Computed values

DFT-r2SCAN predicts that VTaIn2O8 (Amm2, No. 38) (remark: doubtful: it includes the strain energy of another functional's geometry) has an energy of mixing from InVO4 and InTaO4 in the Cmcm structure of 8.695 meV/atom. DFT-PBEsol predicts that SnGe (Pmma, No. 51) has a density of states within about 0.2 eV of the Fermi level of 0.099 states/eV per atom. DFT-PBEsol predicts that a (110) slab of rock-salt BiY (film thickness 8.8 Å) has a surface energy of 1.03 J/m2. DFT (LDA) gives a (10-10) slab of delafossite InCuO2 (R-3m, No. 166) (film thickness 5.7 Å) a work function of 5.89 eV. DFT (LDA) gives HYO2 (Pmn21, No. 31) a volume of 10.8 Å³/atom. DFT-PBEsol gives a neutral sulfur monovacancy (site 2 of 4) in a sheet of TaZr2HfS8 (24-atom supercell) (remark: doubtful) a density of states within about 0.4 eV of the Fermi level of 0.408 states/eV per atom. When SiO2 (amorphous) is measured, the electron affinity is 0.9 eV (300 K, approximate). rVV10 gives a (110) slab of stishovite (SiO2) (P42/mnm, No. 136) (film thickness 5.9 Å) an electron affinity of 4.18 eV. PBE+D3(BJ) gives a two-dimensional crystal of Sb2Te3 (R-3m, No. 166) (number of layers: 2) a mean distance to the nearest neighbour of 3.021 Å, a height between the outermost atoms of 17.39 Å and a mean spacing of the layers of 10.02 Å.